HSE06 predicts that Rh$_\text{i}$ in diamond cubic Si (Fd$\bar{3}$m, #227) (charge 0, spin 1/2, about C2v symmetry, nucleus: Rh with 10 Si at 2.41 to 2.89 Å, part of the defect and with the most spin) (remark: transition-metal guests' couplings missed their lab check; sensitive to the k-mesh; the orbital term is left out, and may be large) has a principal ¹⁰³Rh hyperfine value (smallest in size) of 19.5 MHz, a principal ¹⁰³Rh hyperfine value (middle in size) of 19.8 MHz, a principal ¹⁰³Rh hyperfine value (largest in size) of 61.9 MHz and a core-polarization part of the isotropic ¹⁰³Rh hyperfine coupling of 9.63 MHz.